Calculations on orthorhombic GeS in Pmc2$_1$, No. 26 with r2SCAN meta-GGA yield a bulk elastic modulus of 18 GPa. Experiment gives GeS (alpha-SnS type, Pnma) a bulk modulus of 40.7 GPa.

Calculations on tetragonal In$_3$Li$_3$Se$_4$SiTe$_4$(101) surface in P-4, No. 81 with r2SCAN+rVV10 yield an E$_{surf}$ of 0.45 J m-2.

Calculations on trigonal scandium aluminum telluride ScAl$_3$Te$_6$(20-21) surface in P-31c, No. 163 with r2SCAN+rVV10 yield an E$_{surf}$ of 0.39 J m-2.

With r2SCAN meta-GGA, we obtain for orthorhombic strontium ruthenium oxide Sr$_2$RuO$_5$ in Pnma, No. 62 a bulk elastic modulus of 100 GPa.

With r2SCAN meta-GGA, we obtain for monoclinic rubidium bismuth vanadium oxide Rb$_3$Bi$_2$V$_3$O$_{12}$ in C2/c, No. 15 a net magnetization of 0.00 μB/atom.

With r2SCAN+rVV10, we obtain for Cs2Na in P-3m1 a formation energy per atom of 0.06 eV atom⁻¹.

With r2SCAN+rVV10, we obtain for β-FSY a formation energy per atom of -3.33 eV atom⁻¹.

With r2SCAN+U, we obtain for triclinic CoLu$_2$O$_{14}$S$_2$Te$_2$ in P-1, No. 2 a bulk elastic modulus of 45 GPa.

Calculations on trigonal silver palladium fluoride Ag$_7$PdF$_4$ in P3m1, No. 156 with r2SCAN meta-GGA yield a net magnetization of 0.00 μB/atom.

With r2SCAN+rVV10, we obtain for monoclinic Cl$_6$Ga$_3$Sb in P2$_1$, No. 4 a net magnetization of 0.00 μB/atom.

With r2SCAN meta-GGA, we obtain for RhAl in Pm-3m (no spin) a mass density of 7.97 g cm⁻³, a cohesive energy per atom of 5.63 eV atom⁻¹ and a density of states at the Fermi level of 0.273 per eV per atom.

Calculations on monoclinic sodium lithium aluminum oxide NaLiAl$_2$O$_4$ in P2/m, No. 10 with r2SCAN meta-GGA yield a bulk elastic modulus of 152 GPa.

Calculations on a H interstitial (H$_\text{i}$) in rhombohedral barium palladium boride Ba$_8$Pd$_{15}$B in R3m, No. 160 with r2SCAN meta-GGA (remark: in a cell of 24 atoms) yield an interstitial hydrogen binding energy of 0.67 eV and a partial atomic volume of a single added H atom of -6.5 Å³.

Calculations on rhombohedral B$_4$CsO$_6$ in R-3c, No. 167 with r2SCAN meta-GGA yield a mass density of 3.14 g cm⁻³, a formation energy ΔE$_{cp}$ relative to the most competing phases of 79 meV atom⁻¹ and a cohesive energy per atom of 6.30 eV atom⁻¹.

Calculations on the (100) surface of InNbMoO7 in P21/m with band alignment in G0W0 (on r2SCAN's bands) (remark: about 2.1 eV less on a face of like energy) yield an IP (G0W0) of 10.04 eV and a G0W0 electron affinity of the most stable surface of 6.00 eV.

Calculations on monoclinic BGd$_7$O$_{32}$TaV$_7$ in Cm, No. 8 with HSE06 hybrid DFT yield a formation energy per atom of -3.02 eV atom⁻¹.

With r2SCAN+rVV10, we obtain for monoclinic FHfO$_3$Sc in P2$_1$/c, No. 14 a modulus of elasticity in shear of 85 GPa and a modulus of elasticity of 220 GPa.

With r2SCAN meta-GGA, we obtain for Co16Si15As in R3 a net magnetization of 0.00 μB/atom.

Calculations on orthorhombic indium gallium arsenide InGaAs$_2$(100) surface in Pca2$_1$, No. 29 with r2SCAN+rVV10 yield an E$_{surf}$ of 0.84 J m-2.

With r2SCANh, we obtain for triclinic BCd$_{15}$Cu$_8$HgIn$_7$S$_{32}$ in P1, No. 1 a mass density of 4.85 g cm⁻³ and a formation energy ΔE$_{cp}$ relative to the most competing phases of 25 meV atom⁻¹.

With r2SCAN meta-GGA, we obtain for monoclinic intermetallic Fe$_6$RhPd$_3$ in C2/m, No. 12 a bulk elastic modulus of 179 GPa.

With r2SCAN meta-GGA, we obtain for Pd6InBi11 in C2 a bulk elastic modulus of 81 GPa.

With r2SCAN meta-GGA, we obtain for orthorhombic CrO$_8$SiTe in C222$_1$, No. 20 a formation energy per atom of -1.74 eV atom⁻¹.

Calculations on monoclinic Cu$_5$Ga$_5$N$_2$O$_{10}$(100) surface in P2/m, No. 10 with r2SCAN+U+rVV10 yield an E$_{surf}$ of 0.14 J m-2.

With r2SCAN meta-GGA, we obtain for hexagonal barium scandium aluminum oxide Ba$_7$Sc$_6$Al$_2$O$_{19}$ in P6$_3$/mmc, No. 194 a formation energy per atom of -3.44 eV atom⁻¹.

Calculations on orthorhombic copper magnesium cadmium oxide CuMg$_{14}$CdO$_{16}$ in Pmmm, No. 47 with r2SCAN+U yield a largest atomic magnetic moment of 0.66 μB, a saturation magnetic polarisation J$_s$ of 0.00 T and a FM stabilisation energy against the most favourable competing order of -32 meV per magnetic atom.

With HSE06 hybrid DFT, we obtain for Bi2O3 in Pnma a calculated min. direct gap of 3.85 eV. Experiment gives Bi2O3 (β, tetragonal, P-421c) a band gap of 2.58 eV.

With r2SCAN meta-GGA, we obtain for tetragonal yttrium rhenium silicide YRe$_4$Si$_2$ in P4$_2$/mnm, No. 136 (spin-restricted) a mean atomic volume of 15.9 A^3/atom.

With r2SCAN+U, we obtain for monoclinic cobalt manganese oxide CoMnO$_4$(001) surface in C2/c, No. 15 (on: anion) a ΔE_H* (anion site) of -2.61 eV.

With r2SCAN+U, we obtain for monoclinic GeNi$_3$O$_{16}$V$_4$ in P2/m, No. 10 a mass density of 4.35 g cm⁻³ and a formation energy ΔE$_{cp}$ relative to the most competing phases of 68 meV atom⁻¹.

With r2SCAN+rVV10, we obtain for monoclinic Mg$_6$NaO$_{12}$Rb$_3$Sn$_2$ in C2/m, No. 12 a formation energy per atom of -2.38 eV atom⁻¹.

With r2SCAN meta-GGA, we obtain for monoclinic cesium potassium titanium oxide Cs$_3$K$_2$Ti$_8$O$_{18}$ in Pm, No. 6 a mass density of 4.00 g cm⁻³, a formation energy ΔE$_{cp}$ relative to the most competing phases of 41 meV atom⁻¹, a cohesive energy per atom of 5.97 eV atom⁻¹ and a density of states at the Fermi level of 0.09 per eV per atom.